Crystal, Space group, Case, Functional, Remark, Result
cubic Cu7In, "Fm-3m, #225", "Va_Cu^{0} center (next to 12 Cu), 32-atom cell", hybrid DFT (HSE06), -, density of states N(E) averaged over approximately E_F ± 0.4 eV 0.207 states/eV per atom
Hf4Se7Te, P3m1, "Cl substituting for Se (site 2 of 7), 14.3% Cl", DFT (LDA), -, density of states N(E) averaged over approximately E_F ± 0.4 eV 0.272 states/eV per atom
monoclinic La6As2SeS3, "C2/m, #12", "S_i^{0} center, 36-atom cell", r2SCAN+SOC, -, density of states N(E) averaged over approximately E_F ± 0.4 eV 0.391 states/eV per atom
NbVRu2, P4/mmm, -, BLYP, -, density of states N(E) averaged over approximately E_F ± 0.4 eV 0.915 states/eV per atom
La2SeSTe4, -, "Va_La^{0} center (next to 4 S, 1 Se and 4 Te) in a sheet, 32-atom cell", DFT (r2SCAN), -, density of states N(E) averaged over approximately E_F ± 0.4 eV 0.341 states/eV per atom
monoclinic Ta7Se12, "C2/m, #12", "Br_Se center (site 2 of 4), 1 in 24", HISS, -, density of states N(E) averaged over approximately E_F ± 0.4 eV 0.310 states/eV per atom
rhombohedral CoPt2Al4, "R-3m, #166", "Al_i^{0} center, 28-atom cell", LDA+SOC, -, density of states N(E) averaged over approximately E_F ± 0.4 eV 0.354 states/eV per atom; total spin moment per cell 0.002 Bohr magnetons; largest single-site spin moment (m_max) 0.003 Bohr magnetons
Mg3Y2Cu, P63/mmc, "Mn substituting for Mg, 16.7% Mn", optB86b-vdW, -, density of states N(E) averaged over approximately E_F ± 0.4 eV 1.040 states/eV per atom; degree of spin polarisation around E_F -18.04 %; total spin moment per cell 2.564 Bohr magnetons; largest single-site spin moment (m_max) 3.289 Bohr magnetons
orthorhombic Ca6RhPt, "Amm2, #38", "Ca_i^{0} center, 24-atom cell", HISS, -, density of states N(E) averaged over approximately E_F ± 0.4 eV 0.495 states/eV per atom
Co17NiP9, Cm, -, OFR2, -, density of states N(E) averaged over approximately E_F ± 0.4 eV 0.774 states/eV per atom; degree of spin polarisation around E_F -55.71 %; largest single-site spin moment (m_max) 1.038 Bohr magnetons
tetragonal CoPt3Ni4, "P4/mmm, #123", -, DFT (r2SCAN), -, density of states N(E) averaged over approximately E_F ± 0.4 eV 1.068 states/eV per atom; degree of spin polarisation around E_F -63.87 %; largest single-site spin moment (m_max) 2.077 Bohr magnetons
monoclinic CaAgGa4, "C2/m, #12", -, r2SCAN+SOC, -, density of states N(E) averaged over approximately E_F ± 0.4 eV 0.324 states/eV per atom
tetragonal MnPtPdNi5, "P4/mmm, #123", -, DFT-PBEsol, -, density of states N(E) averaged over approximately E_F ± 0.4 eV 1.416 states/eV per atom; degree of spin polarisation around E_F -14.16 %; largest single-site spin moment (m_max) 3.131 Bohr magnetons
monoclinic Mo4AsP3, "Pm, #6", -, HSEsol, -, density of states N(E) averaged over approximately E_F ± 0.4 eV 0.371 states/eV per atom; ΔE_mix vs. Pnma MoAs and Pnma MoP 9.887 meV per atom
orthorhombic Mg2Hf2Zn3Cd, "Fmmm, #69", -, DFT (r2SCAN), -, density of states N(E) averaged over approximately E_F ± 0.4 eV 0.363 states/eV per atom; ΔE_mix vs. P4/mmm MgHfZn2 and P4/mmm MgHfCd2 26.47 meV per atom
tetragonal EuRu2P2, "I4/mmm, #139", "B_i^{0} center, 25-atom cell", DFT-PBEsol, -, density of states N(E) averaged over approximately E_F ± 0.4 eV 1.173 states/eV per atom; degree of spin polarisation around E_F 70.76 %; total spin moment per cell 33.72 Bohr magnetons; largest single-site spin moment (m_max) 6.696 Bohr magnetons
tetragonal MgRhCo2C, "P4/mmm, #123", -, DFT (r2SCAN), -, density of states N(E) averaged over approximately E_F ± 0.4 eV 0.530 states/eV per atom; degree of spin polarisation around E_F -12.88 %; largest single-site spin moment (m_max) 1.266 Bohr magnetons
rhombohedral SrNiGe2, "R-3m, #166", "Va_Ge^{0} center, 32-atom cell", r2SCAN+rVV10, -, density of states N(E) averaged over approximately E_F ± 0.4 eV 0.361 states/eV per atom
tetragonal FeAlGe, "P42/mmc, #131", "Ga_Al center, 25% Ga", WC, -, density of states N(E) averaged over approximately E_F ± 0.4 eV 0.663 states/eV per atom
cubic BaNbO3, -, "Sb_Nb center, 1 in 7", hybrid DFT (HSE06), -, density of states N(E) averaged over approximately E_F ± 0.4 eV 0.158 states/eV per atom
ZrWMo2S8, P-6m2, "As substituting for S (site 1 of 4), 1 in 24", GFN1-xTB (tight binding), "doubtful: the cells may differ in a second way, such as a distortion that only some of them made, so their differences needn't come from the stated change", density of states N(E) averaged over approximately E_F ± 0.4 eV 0.269 states/eV per atom
pyrochlore Gd2Ir2O7, -, "Va_Ir^{0} center, 44-atom cell", DFT-PBEsol, -, density of states N(E) averaged over approximately E_F ± 0.4 eV 0.500 states/eV per atom; degree of spin polarisation around E_F 1.30 %; total spin moment per cell 55.63 Bohr magnetons; largest single-site spin moment (m_max) 6.826 Bohr magnetons
cubic LaGa2, "Fd-3m, #227", "Pb_Ga center, 25% Pb", MS-PBEl, -, density of states N(E) averaged over approximately E_F ± 0.4 eV 0.495 states/eV per atom
monoclinic LaRhSn2, "C2/m, #12", -, hybrid DFT (HSE06), -, density of states N(E) averaged over approximately E_F ± 0.4 eV 0.347 states/eV per atom
Ti2ZnN MAX phase, -, "Co_Zn center, 1 in 8", DFT-PBEsol, -, density of states N(E) averaged over approximately E_F ± 0.4 eV 0.630 states/eV per atom; degree of spin polarisation around E_F -3.64 %; total spin moment per cell 0.630 Bohr magnetons; largest single-site spin moment (m_max) 0.925 Bohr magnetons
YZr4O9, P1, "S substituting for O (site 4 of 9), 5.56% S", SCAN+rVV10, "doubtful: the average over energy may be far from the value at the Fermi level itself, and can even change the other way", density of states N(E) averaged over approximately E_F ± 0.4 eV 0.198 states/eV per atom
Mo2C, P-31m, "Au substituting for Mo, 5.56% Au", DFT-PBEsol, -, density of states N(E) averaged over approximately E_F ± 0.4 eV 0.604 states/eV per atom
A15 Mo3Si, Pm-3n, "Cd substituting for Si, 12.5% Cd", OFR2, -, density of states N(E) averaged over approximately E_F ± 0.4 eV 0.490 states/eV per atom
tetragonal La2Zn7Ga, "P-4m2, #115", -, optPBE-vdW, -, density of states N(E) averaged over approximately E_F ± 0.4 eV 0.602 states/eV per atom
ZrRhZnIn, F-43m, "W substituting for Zr, 1 in 8", r2SCAN+SOC, -, density of states N(E) averaged over approximately E_F ± 0.4 eV 0.250 states/eV per atom
monoclinic W10GeSi5, "C2, #5", "Cu_Si center (next to 2 Ge and 8 W), 1 in 10", DFT-PBEsol, -, density of states N(E) averaged over approximately E_F ± 0.4 eV 0.523 states/eV per atom
tetragonal Ti4MoAl3, "P4/mmm, #123", -, hybrid DFT (HSE06), -, density of states N(E) averaged over approximately E_F ± 0.4 eV 0.552 states/eV per atom